Calculated properties

Task: estimate the r2SCAN result for TlLaSe2 in R-3m, #166.
Answer: mean electron mass 1.30 m_e

Q: What does SOGGA give for In2GaZnAu4Ca2 in C222, #21?
A: The energy of formation is -0.5 eV/atom.